{"formula": "AlCuTeSe", "sg": "I212121", "xc": "HSE06+D3", "computed direct gap E_g^dir [eV]": 1.92, "theoretical density [g cm⁻³]": 5.23, "energy above the convex hull of competing phases [meV per atom]": 26}
{"formula": "lithium thulium sulfide (LiTmS2)", "sg": "P4/mmm", "xc": "DFT (r2SCAN)", "Wulff-averaged surface energy [J m⁻²]": 0.55, "Wulff area fraction of the main facet family [%]": 60, "ECS flatness": 1, "elongation of the equilibrium morphology": 2.07, "degree of sphericity of the equilibrium crystal habit": 0.84, "nanoparticle formation energy (size 5 nm) [eV per atom]": -1.960}
{"formula": "lithium iron phosphide (LiFeP)", "sg": "P4/nmm", "xc": "DFT (r2SCAN)", "theoretical density [g cm⁻³]": 3.71, "energy above the convex hull of competing phases [meV per atom]": -35, "atomization energy per atom [eV per atom]": 3.81, "D(E_F) [per eV per atom]": 0.11}
{"formula": "Ca3Si5 contact to 3 × 10²⁰ cm⁻³ doped Si with La first and 3/3 Sn in atomic plane 1", "xc": "DFT-PBE", "interfacial separation energy [J m⁻²]": 2.33}